Task: estimate the WC+SOC result for substitutional Cu on the Pt site (CuPt) (site 1 of 4) in RuRh4Pt7 in No. 164 (14.3% Cu-doped).
Answer: DOS near EF (about ±0.4 eV) 1.404 states/eV per atom

Task: estimate the HSE06 result for neutral interstitial Cu (Cu_i) in FrAgF5 in No. 12 (28-atom host supercell).
Answer: DOS near EF (about ±0.4 eV) 0.127 states/eV per atom